DFT results

Ni4Hg3Sn3 [P2/m], -0.75% biaxial strain in the (001) plane by DFT (PBE) => computed electronic band gap 0.00 eV
orthorhombic Te3 Y1 [Cmcm, No. 63], strained +1.5% in shear between [010] and [001] by DFT-LDA => computed electronic band gap 0.00 eV
trigonal Ge1 Si5 [P3̄m1, No. 164] by hybrid DFT (HSE06) => computed electronic band gap 0.93 eV
rutile HfO₂ [P4₂/mnm, No. 136] by hybrid DFT (HSE06) => computed electronic band gap 5.63 eV [measured: HfO2 (monoclinic, P21/c): band gap 6.0 eV (approximate)]
rhombohedral Co1 Ni1 Si4 [R3̄m, No. 166], -2.4% axial strain in the [0001] direction by DFT (r2SCAN) => computed electronic band gap 0.00 eV
monoclinic ordered Hf₀.₂₅Zr₀.₅Ti₀.₂₅O₂ [Pm, No. 6], biaxial ε∥ = -1.5%, (001) plane by DFT (PBEsol) => computed electronic band gap 3.43 eV
tetragonal ordered BaZr₀.₅Hf₀.₅O₃ [P4/mmm, No. 123] by PBE+U => computed electronic band gap 3.32 eV
cubic CsPbCl3 [Pm-3m] by hybrid DFT (HSE06) => computed electronic band gap 2.91 eV
trigonal Pb1 Se2 Zn1 [P3m1, No. 156], P = 2 GPa by HSE06@PBE => computed electronic band gap 0.98 eV
WTiO4 [Cmmm], -1.5% biaxial strain in the (100) plane by DFT (PBE) => computed electronic band gap 0.00 eV
SrO [P63/mmc], started as P63/mmc by MS2 => computed electronic band gap 3.36 eV [measured: SrO (Fm-3m): band gap 5.8 eV]
rhombohedral Al1 In1 O3 [R32, No. 155] by GW (G₀W₀@PBE) => computed electronic band gap 4.26 eV